First-principles data

RPBE predicts that the H interstitial at the Σ9 [1-10](114) symmetrical tilt boundary in bcc Mo (one H atom per 0.21 nm² of boundary, pulled along its normal at 0 K with the lateral lattice held, 36-site bicrystal 4.5 Å across at its narrowest with boundaries 14 Å apart) (remark: not checked against measurements; usually a few % past an instability) has a theoretical tensile strength (peak normal stress) of 25.4 GPa. r2SCAN+rVV10 gives atomic F adsorbed on TiN(111), with a full layer of NH in the places of the next N (coverage 1.08 per nm²) (remark: not checked against measurements; an idealized termination; a bond of the surface opens) an electronic adsorption energy ΔE_ads, exothermic negative of -4.37 eV and an adsorption energy using one-half the total energy of free F2 as the zero of -3.51 eV. scalar-relativistic CCSD(T) gives a single gas-phase pair of neutral Mg and Ta atoms (lowest electronic state found, relative to the separate atoms) (remark: not checked against measurements) an interaction energy at a separation of 0.6 Å of 689.3 eV, an interaction energy at a separation of 0.7 Å of 398.7 eV and an interaction energy at a separation of 0.8 Å of 247.1 eV. LAK on r2SCAN geometries predicts that an O atom (bonded to 1 In, 2 Ga and 1 Zn at 1.85 to 2.40 Å) in amorphous InGaZnO4 (defect-free, quenched sample 8) (remark: such values missed their lab check; a learned potential made the glass) has an oxygen-17 quadrupolar coupling C_Q of 3.06 MHz. HSE06 + transition-state theory with a kT/h prefactor predicts that N-vacancy defect near the interface between Al2O3 and GaN(0001) (1.5 Å into the GaN from interface 1, the Ga face, (0001), of GaN against Al2O3, total charge +1, reaction: the N vacancy + H2 → 2 H on its cations) (remark: one path at one site in one model; not checked against measurements) has a base-10 logarithm of the zero-point-corrected forward rate in s⁻¹ at 125 °C of 3.1, a base-10 logarithm of the zero-point-corrected forward rate in s⁻¹ at 400 °C of 7.4, a log10 k_r (s⁻¹, ZPE-corrected, T = 125 °C) of -9.5 and a log10 k_r (s⁻¹, ZPE-corrected, T = 400 °C) of -0.1. RPBE predicts that Al vacancy in Pt2Al3 (P-3m1) (remark: the same calculation in r2SCAN missed its lab check on diffusion in compounds) has an effective defect formation energy in the stoichiometric compound at 300 °C of 1.46 eV. HSE06 ΔSCF on r2SCAN+rVV10 geometries gives a surface O atom (bonded to H and Si, and to Al of the adsorbate; 0.4 Å below the adsorbate-free surface's top heavy atom) beside intact adsorbed AlMe2(OiPr) on dried amorphous SiO2, with strained, exposed Si and 1.4 free OH per nm² (coverage 0.69 per nm²) (remark: its lab check passed, but had no case like this; one small patch, and a learned potential made the glass; the surface is metastable, as it has a lower form; at best metastable, as a reacted form is lower) an E_B(O 1s) (adsorbate-free surface E_vac = 0, calibrated to one experimental line) of 540.32 eV and an O 1s core-level shift with respect to the substrate line of 2.16 eV. PBEsol predicts that Lu- and Ta-codoped o-ZrO2 (Pca2₁), Lu at 6.25% and Ta at 6.25% of the cation sublattice (stress-free, one quasi-random Zr28Lu2Ta2O64 cell, single domain, axis 1 the long one and 3 along the polarization as counted from fluorite) (remark: not checked against measurements) has a stiffness tensor element c44 of 81 GPa, a stiffness tensor element c55 of 83 GPa and a stiffness tensor element c66 of 119 GPa. r2SCAN+rVV10 predicts that the reaction Al* + F* + Hacac(g) → Al(acac)* + HF(g) at a top Al atom (originally bonded to 3 O and 3 F) on fluorinated (0001)-oriented alpha-phase Al2O3, fluorine areal density 15.3×10¹⁴ cm⁻² (1.37 nm² cell) (remark: not checked against measurements) has a reaction energy of ligand uptake of 1.63 eV. LAK on r2SCAN geometries predicts that a Ga atom (bonded to 4 O; 3.05 Å from the defect) at an O vacancy (charge +2; the missing O was bonded to 1 In and 2 Ga; nearest metals In at 2.2 Å, Ga at 3.0 Å, Ga at 3.0 Å, Zn at 3.1 Å and Ga at 3.4 Å) in amorphous In-Ga-Zn oxide (In:Ga:Zn = 1:1:2) (remark: such values missed their lab check; a learned potential made the glass; the sign means little, as η is near 1) has a ⁷¹Ga C_Q of -20.4 MHz. HSE06 gives the C-H pair (C_i–H_i) in Si-I (charge 0, spin 1/2, about C1 symmetry, nucleus: Si with 1 C at 1.91 Å and 3 Si at 2.32 to 2.44 Å, 2.77 Å from the atom with the most spin) a net unpaired spin inside the atomic Voronoi polyhedron of 0.022 electrons, a site-projected net spin of s character (PAW sphere) of 0.004 electrons, a p contribution to the site's PAW-sphere spin magnetisation of -0.002 electrons and an integrated d spin density inside the atomic PAW sphere of 0.005 electrons. PBEsol (partly with r2SCAN force constants) + Boltzmann transport (3- and 4-phonon and isotope scattering) gives beta-Si3N4 (P6_3/m) (averaged over directions) (remark: the same calculation in r2SCAN missed its lab check; this method makes the pure crystal's conductivity far too high) a κ_lat(200 K) of 302 W m-1 K-1, a κ_lat(300 K) of 163 W m-1 K-1, a κ_lat(400 K) of 109 W m-1 K-1 and a κ_lat(600 K) of 64.9 W m-1 K-1. Experimentally, Si3N4 (P63/m) has a thermal conductivity of 0.3 W/(cm K) (β, ceramic, 298 K, hot-pressed). PBEsol gives monoclinic Hf0.5Zr0.5O2, space group P21/c, with Ga on 12.5% and Nb on 12.5% of cation sites (stress-free, one quasi-random Hf12Zr12Ga4Nb4O64 cell) (remark: not checked against measurements) a min(a_pc, b_pc, c_pc) of 5.066 Å, an intermediate axis length of the pseudocubic unit cell of 5.110 Å and a longest pseudocubic lattice constant of 5.290 Å. RPBE//rev-vdW-DF2 gives Si3H8(ads) → SiH3SiH2SiH2(ads) + H(ads) on hexagonal MoSi2(10-11) (Si termination) (remark: not checked against measurements; a bond is so stretched that an adsorbate may be little more than its pieces) a ΔE of reaction with adsorbates at infinite separation of -0.72 eV. RPBE//rev-vdW-DF2 predicts that the reaction Cu(dmap)2* → Cu(CH3N(CH3)CH2C(CH3)O)(dmap)* + H* on Al-terminated θ-CuAl2(001) precovered with 5.5 CH3 per nm² (1.83 nm² cell, dmap: 1-dimethylamino-2-propoxide) (remark: the surface itself rearranges; the layer rearranges into a higher form than its reference, and a lower one may exist; it binds differently on the clean surface) has a transition-state energy relative to that on the clean surface, both referenced to the gas phase of 2.80 eV. r2SCAN + Landauer transport predicts that the Σ33 (714)[11-2] symmetric tilt grain boundary in bcc Ta (remark: this method missed its lab check) has a RA of 1.07 fΩ m², a mean electron reflectance of 64.9 % and a specific Landauer conductance (per unit area) of 0.6079 ×10¹⁵ S/m². r2SCAN with a full core hole gives the mean spectrum of 8 random O atoms in amorphous In-Ga-Zn-O (In:Ga:Zn = 2:1:2) (defect-free, quenched sample 4, 1 eV broadening, energy scale calibrated to ZnO's measured peak) (remark: such values missed their lab check; a learned potential made the glass) a photon energy at which the O K-edge absorption cross section first reaches 0.25 Mb of 531.79 eV, a center of gravity of the O K-edge absorption from 528 to 548 eV of 538.42 eV, a position of the 1st of 2 absorption peaks at the O K edge of 534.3 eV and an O K-edge XAS peak position (peak 2 of 2) of 537.9 eV. r2SCAN+rVV10 gives Al on Mo's site in 2H-MoSe2 (P63/mmc) (remark: the spin is unsure) a m_loc(Al), q = -2, PAW-sphere projection of 0.00 Bohr magnetons. scalar-relativistic r2SCAN gives a single gas-phase pair of neutral Xe and Re atoms (lowest electronic state found, spin-unrestricted) a ⟨S^2⟩ at 0.9 Å separation of 0.76, a ⟨S^2⟩ at 1 Å separation of 0.76, a ⟨S^2⟩ at 1.1 Å separation of 0.76, a ⟨S^2⟩ at 1.2 Å separation of 3.76, a ⟨S^2⟩ at 1.3 Å separation of 3.76 and a ⟨S^2⟩ at 1.4 Å separation of 3.76. r2SCAN-D4/SMD//B3LYP-D4 gives the formation of SiH3(OH) and SiF2(OH)(OSiH3) from HF and SiF(OH)(OSiH3)2 in aqueous solution (undissociated molecules at 1 mol/L in pure water, no explicit solvent) (remark: checked against only a few measurements; the continuum hydrates HF too weakly) a free energy of reaction ΔG_r (T = 25 °C) of -25.7 kJ/mol. r2SCAN predicts that a free-standing (111) nanofilm (thickness 1.15 nm) of Al (Fm-3m) (5 atomic layers, with 7.3 Cl atoms/nm² adsorbed in an ordered layer on the top face, 300 K, current along [10-1], by projection on atomic spheres) (remark: the adsorbed atoms are so close that they probably repel and overlap) has a ballistic conductance fraction on the Cl adatoms of 6.7 %, a G_layer/G_total (ballistic, layer 1 from the top) of 18.2 %, a G_layer/G_total (ballistic, layer 2 from the top) of 18.0 %, a G_layer/G_total (ballistic, layer 3 from the top) of 18.1 %, a G_layer/G_total (ballistic, layer 4 from the top) of 18.4 % and a G_layer/G_total (ballistic, layer 5 from the top) of 20.6 %. PBE0-D3(BJ)/SMD//B3LYP-D4 with no outer waters predicts that the aqueous conversion of [Co(C3H5O3)(H2O)5]⁺ (octahedral, quartet, ligand bound by 1 carboxyl O, protonated at alcohol O) to [Co(C3H5O3)(H2O)3]⁺ (trigonal bipyramidal, quartet, ligand bound by 1 alcohol OH and 1 carboxyl O, protonated at coordinated alcohol O) (balanced by liquid water; ligand, in any protonation state: L-lactate) (remark: not checked against measurements) has a standard Gibbs free energy change at 25 °C of 4.4 kJ/mol. CCSD(T)//ωB97X-D3(BJ) gives gaseous CdMe2 (name: dimethylcadmium) a vertical ionization potential of 9.07 eV. r2SCAN+rVV10 predicts that the reaction Si-H + HF → Si-F + H2 of one molecule with one Si-H bond in amorphous hydrogenated silicon carbonitride (a-SiCN:H) containing 39 at.% hydrogen (Si36N22C28H54 model) (at one 1.5 Å bond picked as typical, with the attacked Si bonded to 1 H, 1 N and 2 C, and the leaving H to 1 Si) (remark: this method missed its lab check on reaction energies; the glass is a bond-switching model) has a reaction Gibbs energy including by-product desorption to the gas phase at 25 °C and 1 bar of each gas of -1.62 eV, a reaction Gibbs energy including by-product desorption to the gas phase at 400 °C and 1 bar of each gas of -1.54 eV and a reaction Gibbs energy including by-product desorption to the gas phase at 900 °C and 1 bar of each gas of -1.46 eV. r2SCAN predicts that a free-standing (0001) nanofilm (thickness 1.07 nm) of Ru (P6_3/mmc) (5 atomic layers) has a density of states at the Fermi level of 1.13 states/(eV atom). r2SCAN+rVV10 predicts that MoOCl4 adsorbate on a fluorinated m-HfO2(-111) slab, 18.3 F atoms/nm² (coverage 0.76 per nm², intact) (remark: the surface is metastable, as it has a lower form) has an E_def,surf of 0.06 eV, a distortion energy of the adsorbate, E_dist,ads of 0.10 eV, an interaction energy between the distorted adsorbate and distorted surface of -0.93 eV, a non-local van der Waals contribution to the adsorption energy of -0.43 eV, a ΔZPE of adsorption of 0.02 eV and an ω_max of the adsorbate (harmonic) of 1056 cm-1. r2SCAN predicts that regular network O atom close to the interface of amorphous Al2O3 on amorphous InGaZn4O7 (0.1 Å into the amorphous Al2O3 from interface 1, total charge +1, reaction: O-H → H on another O, sought towards the channel's middle) (remark: one path at one site in one model; only H's modes are counted; not checked against measurements) has a ZPE correction to E_a,fwd with ordinary hydrogen (protium) of -0.143 eV, a zero-point correction to the forward migration or reaction barrier for ²H of -0.101 eV, a zero-point energy correction to the reverse barrier for hydrogen of -0.143 eV, a ZPE correction to the reverse activation energy (D) of -0.101 eV, a ΔE_ZPE (reaction, H) of 0.000 eV and a zero-point energy contribution to ΔE of reaction, with deuterium of 0.000 eV. r2SCAN+rVV10 gives the reaction F(g) → F(surface) on initially bare Ge(100), with buckled dimers (p(2×2)), after adsorbing 12.5 F per nm² (1.28 nm² cell) (remark: this method missed its lab check on metals; a rebuilt layer, which a real surface needn't reach) an average reaction energy from zero to this coverage of -4.47 eV. r2SCAN+rVV10 predicts that one Bi adatom on freestanding monolayer h-BN with a ring vacancy of six atoms whose 6 edge atoms each bear one H (remark: this method missed its lab check) has an adsorption energy at the most stable site, relative to the isolated atom (positive = bound) of 0.22 eV, an energy at the penetration transition state, referenced to the free atom of 1.90 eV, an energy change on moving one Bi atom from the bulk to its most stable site of 2.32 eV, an energy at the through-sheet saddle point with respect to bulk bismuth of 4.44 eV, an energy relative to an adatom on the pristine sheet at its deepest site of -0.05 eV and a transition-state energy for passing through the sheet, relative to an adatom on the pristine sheet of 2.07 eV. HSE06 on r2SCAN geometries predicts that a Zn atom (bonded to 4 O; 3.20 Å from the defect) at an O vacancy (charge 0; the missing O was bonded to 1 In and 2 Ga; nearest metals Ga at 1.5 Å, In at 1.7 Å, Ga at 2.9 Å, In at 3.0 Å and Zn at 3.2 Å) in amorphous In-Ga-Zn-O (In:Ga:Zn = 4:2:3) (remark: such values missed their lab check; a learned potential made the glass) has a C_Q(⁶⁷Zn) of 20.6 MHz. optB88-vdW//rev-vdW-DF2 gives Al(CH3)2Cl* → Al(CH3)Cl* + CH3* on Al-terminated Al3Ta(110) (remark: the same calculation in rev-vdW-DF2 missed its lab check; the saddle has no imaginary mode on a rigid slab) an activation energy (E_a) relative to the adsorbed reactant state of 0.45 eV and a transition-state energy referenced to the vapour-phase reactant of -1.03 eV. r2SCAN+rVV10 with HSE06 band edges gives interstitial Ta in trigonal Te (P3121) (remark: a lower state may be missing; a charge may not be stable; this method missed its lab check) a highest thermodynamically stable charge state of 3 e and a lower end of the stable charge-state range of -1 e.